Computed values

When orthorhombic In6Sb2SeS3 in Amm2 is calculated with r²SCAN (remark: doubtful: the cell and its end members may not have kept one structure), the excess enthalpy over a mechanical mixture of I4/mmm In3SbSe2 and I4/mmm In3SbS2 is 1.256 meV per atom.

When orthorhombic In6Sb2Se3S in Amm2 is calculated with r²SCAN (remark: doubtful: the cell and its end members may not have kept one structure), the excess enthalpy over a mechanical mixture of I4/mmm In3SbSe2 and I4/mmm In3SbS2 is 1.059 meV per atom.

When orthorhombic In3SbSeS in Cmcm is calculated with GGA-PBEsol (remark: doubtful: the cell and its end members may not have kept one structure), the excess enthalpy over a mechanical mixture of I4/mmm In3SbSe2 and I4/mmm In3SbS2 is 0.198 meV per atom.